FeV3Nb2 (No. 194), neutral Fe-on-Nb antisite, 36-site supercell, all Δμ = 0 relative to the elemental phases
functional: DFT (LDA)
remark: doubtful: it includes the strain energy of another functional's geometry
formation energy: 1.43 eV